First-principles data

formula & case & theory & remark & result \\
\hline
SiO$_{2}$(101) (α-cristobalite, 4.9 single silanols/nm²) & band of the O-H stretch of OH bonded to Si (one mode per cell) at the reacting site before the step Hf-O-H* + HfCl4 → Hf-O-HfCl3* + HCl (earlier: HfCl4 binds at O-H and loses Cl as HCl, then H2O replaces the grafted group's Cl with OH, releasing HCl (three times)), 1.6 nm² surface cell & r²SCAN+rVV10 & - & d$_{avg}$ of the bonds involved in the stretching mode 0.963 Å; Cartesian interatomic force constant along the bond 49.3 eV/Å² \\
clean amorphous InGaZnO$_{4}$ surface & band of the symmetric Zn-O stretch of O bonded to Al and two Zn (one mode per cell) at the reacting site after the step AlMe2* → AlMe* + Me* (earlier: AlMe3 monomer dissociates at its bond to Me), 1.2 nm² surface cell & DFT-PBEsol & one small patch, and a learned potential made the glass; the product may have lower forms & d$_{avg}$ of the bonds involved in the stretching mode 1.933 Å \\
bare (111)-oriented Rh & band of the symmetric C-H stretch of CH3 bonded to Al (one mode per cell) at the reacting site after the step AlMe3 → AlMe2* + Me*, 1.0 nm² surface cell & rev-vdW-DF2 & the product may have lower forms & d$_{avg}$ of the bonds involved in the stretching mode 1.103 Å \\
amorphous Si3N4 with 4.3 NH2 and 4.3 NH per nm² & band of the antisymmetric N-H stretch of weakly hydrogen-bonded NH2 bonded to Si (one mode per cell) at the reacting site after the step N-H* + HfCl4 → N-HfCl3* + HCl, 1.2 nm² cell & rev-vdW-DF2 & one small patch, and a learned potential made the glass; the product may have lower forms & d$_{avg}$ of the bonds involved in the stretching mode 1.022 Å \\
adsorbate-free α-Al$_{2}$O$_{3}$(0001) & band of the antisymmetric Al-O stretch of O bonded to three Al and Mo (the higher in wavenumber of 2 such; one mode per cell) at the reacting site after the step MoF6 → MoF5* + F*, 1.4 nm² surface cell & DFT-PBEsol & the product may have lower forms & d$_{avg}$ of the bonds involved in the stretching mode 1.837 Å \\
otherwise H-covered Si(110) & band of the antisymmetric Ga-Cl stretch of Cl bonded to Ga (one mode per cell) at the reacting site after the step GaCl3(g) → GaCl2* + Cl* (at two bonded surface atoms (bare Si and bare Si)), 1.3 nm² cell & rev-vdW-DF2 & the product may have lower forms & d$_{avg}$ of the bonds involved in the stretching mode 2.164 Å \\
clean ($\bar{1}$11) facet of m-HfO$_{2}$ & band of the Mo-O stretch of O bonded to Hf and Mo (one mode per cell) at the reacting site after the step MoCl5 → MoCl4* + Cl*, 1.3 nm² surface cell & DFT-PBEsol & the product may have lower forms & d$_{avg}$ of the bonds involved in the stretching mode 1.752 Å \\
bare (0001)-oriented Ru & band of the antisymmetric Ru-N stretch of N bonded to two C and two Ru (mixed with the skeletal bend at N bonded to two C and two Ru; one mode per cell) at the reacting site after the step NMe2* → MeN=CH2* + H* (earlier: NMe2 is adsorbed alone), 1.0 nm² surface cell & DFT-PBEsol & the product may have lower forms & d$_{avg}$ of the bonds involved in the stretching mode 2.087 Å \\